DFT results

We ran GGA-PBEsol on CsTlSe2 (I4/mcm) and found that its hole mass (harmonic mean over directions) is 0.528 m_e, its shear modulus (Hill average) is 10.02 GPa, its Young's modulus (Hill average) is 25.62 GPa, its elastic constant C11 is 33.22 GPa, its elastic constant C12 is 9.71 GPa and its elastic constant C13 is 7.68 GPa. When tetragonal ordered PbS0.2Se0.6Te0.2 (I4mm, no. 107) is calculated with GGA-PBEsol (remark: doubtful: the gap is so narrow that the bands may be inverted), the hole mass (harmonic mean over directions) is 0.171 m_e. When a sheet of Sn2ZrF8 (C2/m) (2 layers) is calculated with DFT-LDA (remark: doubtful), the hole mass (harmonic mean over directions) is 1.868 m_e. We ran GGA-PBEsol on orthorhombic GaNbO4 (Pnc2, no. 30) (remark: doubtful) and found that its hole mass (harmonic mean over directions) is 2.072 m_e. We ran GGA-PBEsol on Mg2Cd2HgSeTe4 (C2) and found that its hole mass (harmonic mean over directions) is 0.224 m_e, its shear modulus (Hill average) is 13.42 GPa, its Young's modulus (Hill average) is 36.32 GPa, its highest zone-centre vibration of the computed cell is 272.2 cm⁻¹, its energy of mixing from Cd4HgSeTe4 and Mg4HgSeTe4 in the I-4 structure is 1.212 meV/atom and its Poisson's ratio (Hill average) is 0.353. When tetragonal BaAg2F12 (P-4m2, no. 115) is calculated with mBEEF (remark: doubtful), the hole mass (harmonic mean over directions) is 5.311 m_e. We ran r²SCAN+D3(BJ) on rhombohedral Sb2S2Te (R3m, no. 160) and found that its hole mass (harmonic mean over directions) is 0.307 m_e. We ran DFT-LDA on orthorhombic CaPtH4 (Immm, no. 71) and found that its hole mass (harmonic mean over directions) is 0.620 m_e. When a 2D form of monoclinic CaTlI3 (P2_1/m, no. 11) (2 layers) is calculated with vdW-DF-cx, the hole mass (harmonic mean over directions) is 1.253 m_e. We ran GGA-PBEsol on Cs6BiSbTe6 (R3m) and found that its hole mass (harmonic mean over directions) is 1.244 m_e and its energy of mixing from Cs3SbTe3 and Cs3BiTe3 in the R3m structure is 0.524 meV/atom. When monoclinic Rb2ZrCl4Br2 (C2/m, no. 12) is calculated with r²SCAN (remark: doubtful), the hole mass (harmonic mean over directions) is 1.678 m_e. When monoclinic CsK2HSe2O8 (Cm, no. 8) is calculated with GGA-PBEsol (remark: doubtful), the hole mass (harmonic mean over directions) is 4.074 m_e. We ran r²SCAN+rVV10 on In2ZrI6 (R-3) (remark: doubtful) and found that its hole mass (harmonic mean over directions) is 0.694 m_e. When orthorhombic YScAl2O6 (Pmn2_1, no. 31) is calculated with r²SCAN, the hole mass (harmonic mean over directions) is 1.103 m_e, the shear modulus (Hill average) is 126.1 GPa, the Young's modulus (Hill average) is 317.4 GPa, the energy of mixing from ScAlO3 and YAlO3 in the Pnma structure is 15.24 meV/atom, the Poisson's ratio (Hill average) is 0.258 and the longitudinal speed of sound in a polycrystal is 8.955 km/s. We ran r²SCAN on tetragonal Ca2AgGaSe4 (I-42m, no. 121) and found that its hole mass (harmonic mean over directions) is 2.135 m_e, its shear modulus (Hill average) is 5.51 GPa, its Young's modulus (Hill average) is 15.84 GPa, its elastic constant C11 is 46.97 GPa, its elastic constant C12 is 39.23 GPa and its elastic constant C13 is 38.68 GPa. We ran DFT-LDA on monoclinic Ge2Bi3SbTe8 (Cm, no. 8) and found that its hole mass (harmonic mean over directions) is 0.329 m_e. We ran r²SCAN on monoclinic Sr2Ag2ZrS5 (C2/m, no. 12) and found that its hole mass (harmonic mean over directions) is 0.553 m_e. We ran r²SCAN+D3(BJ) on a 2D form of monoclinic ordered ZrS1.75Se0.25 (Cm, no. 8) (3 layers) and found that its hole mass (harmonic mean over directions) is 0.283 m_e. We ran DFT-LDA on rhombohedral ordered Al0.75Ga0.25Sb0.75As0.25 (R3m, no. 160) and found that its hole mass (harmonic mean over directions) is 0.178 m_e and its energy of mixing from Al3GaSb4 and Al3GaAs4 in the P-43m structure is 21.30 meV/atom. When rhombohedral RbYIn2I6 (R3, no. 146) is calculated with GGA-PBEsol, the hole mass (harmonic mean over directions) is 0.646 m_e, the shear modulus (Hill average) is 2.05 GPa, the Young's modulus (Hill average) is 5.82 GPa, the elastic constant C11 is 16.27 GPa, the elastic constant C12 is 14.12 GPa and the elastic constant C13 is 9.65 GPa. We ran r²SCAN+rVV10 on rhombohedral Na3LaCl6 (R-3, no. 148) and found that its hole mass (harmonic mean over directions) is 2.920 m_e. When a sheet of LuOBr (R-3m) (2 layers) is calculated with rVV10, the hole mass (harmonic mean over directions) is 1.161 m_e. We ran r²SCAN on orthorhombic CsH2I (Pmmn, no. 59) (remark: doubtful) and found that its hole mass (harmonic mean over directions) is 2.380 m_e. We ran r²SCAN on triclinic Zn12Si5GeO24 (P1, no. 1) and found that its hole mass (harmonic mean over directions) is 3.012 m_e, its highest zone-centre vibration of the computed cell is 969.1 cm⁻¹ and its energy of mixing from Zn2SiO4 and Zn2GeO4 in the R-3 structure is 1.363 meV/atom. When Ba4SbBiO (I4mm) is calculated with GGA-PBEsol, the hole mass (harmonic mean over directions) is 0.192 m_e, the shear modulus (Hill average) is 19.17 GPa, the Young's modulus (Hill average) is 48.43 GPa, the elastic constant C11 is 64.23 GPa and the elastic constant C12 is 22.87 GPa. We ran rVV10 on a sheet of CoAsO4 (C2/m) (2 layers) (remark: doubtful) and found that its hole mass (harmonic mean over directions) is 3.621 m_e. We ran GGA-PBEsol on Rb2Hg4ScAlTe8 (P222) and found that its hole mass (harmonic mean over directions) is 0.893 m_e and its energy of mixing from RbHg2ScTe4 and RbHg2AlTe4 in the I222 structure is 1.938 meV/atom. When monoclinic CoVO4 (C2/m, no. 12) is calculated with r²SCAN+rVV10 (remark: doubtful), the hole mass (harmonic mean over directions) is 1.154 m_e. We ran TM on a 2D form of monoclinic ordered W0.5Mo0.5S1.5Se0.5 (P2/m, no. 10) (1 layer) and found that its hole mass (harmonic mean over directions) is 0.499 m_e. We ran r²SCAN on hexagonal AuRhO2 (P6_3/mmc, no. 194) and found that its hole mass (harmonic mean over directions) is 4.188 m_e. When ScInN2 (P3m1) is calculated with r²SCAN, the hole mass (harmonic mean over directions) is 0.557 m_e. When Cd4ZnSeTe4 (I-4m2) is calculated with optPBE-vdW, the hole mass (harmonic mean over directions) is 0.141 m_e.